Computed values

We ran PET-OMat-S (machine-learned potential) on the thallium potassium mercury telluride TlKHgTe [F-43m] and found that its G_VRH is 4.35 GPa, its E_Hill is 12.01 GPa, its C11 is 25.60 GPa, its C12 is 12.67 GPa, its C44 is 3.32 GPa and its Poisson's ratio (Voigt–Reuss–Hill average) is 0.382.

We ran DFT (r2SCAN) on Sc2LaO4I [P4/mmm] and found that its ΔH_f is -3.30 eV per atom.

We ran PET-OMat-S (machine-learned potential) on HfTeSe [C2/m] (remark: doubtful: it includes the strain energy of another functional's geometry) and found that its ΔH_f is -1.08 eV per atom.

When Ga2AlBAs4 [R3m] is calculated with hybrid DFT (HSE06), the calculated bandgap is 0.80 eV.